r²SCAN run on tetragonal Zr2MoPt (No. 123) finished: ⟨V_Bader⟩(Zr) = 14.0 Å³, ⟨V_Bader⟩(Mo) = 21.6 Å³, ⟨V_Bader⟩(Pt) = 24.2 Å³
r²SCAN run on monoclinic Ca4RhAg (No. 15) finished: ⟨V_Bader⟩(Ca) = 19.2 Å³, ⟨V_Bader⟩(Rh) = 42.4 Å³, ⟨V_Bader⟩(Ag) = 56.0 Å³
r2SCAN+U run on sillenite Bi25FeO40 (No. 195) finished: ⟨V_Bader⟩(Bi) = 19.8 Å³, ⟨V_Bader⟩(Fe) = 9.4 Å³, ⟨V_Bader⟩(O) = 14.4 Å³
r²SCAN run on monoclinic RbNdP4O12 (No. 15) finished: ⟨V_Bader⟩(Rb) = 26.9 Å³, ⟨V_Bader⟩(Nd) = 15.9 Å³, ⟨V_Bader⟩(P) = 2.9 Å³, ⟨V_Bader⟩(O) = 16.4 Å³
r2SCAN+rVV10 run on 1T-MoS2 finished: ⟨V_Bader⟩(Mo) = 12.2 Å³, ⟨V_Bader⟩(S) = 20.7 Å³
r²SCAN run on tetragonal Mg3In (No. 139) finished: ⟨V_Bader⟩(Mg) = 11.3 Å³, ⟨V_Bader⟩(In) = 55.6 Å³
r²SCAN run on LaHfPd4Al2 (P-6m2) finished: ⟨V_Bader⟩(La) = 22.1 Å³, ⟨V_Bader⟩(Hf) = 14.2 Å³, ⟨V_Bader⟩(Pd) = 23.5 Å³, ⟨V_Bader⟩(Al) = 9.7 Å³
r²SCAN run on hexagonal MnPtGa (No. 189) finished: ⟨V_Bader⟩(Mn) = 11.2 Å³, ⟨V_Bader⟩(Pt) = 21.0 Å³, ⟨V_Bader⟩(Ga) = 13.2 Å³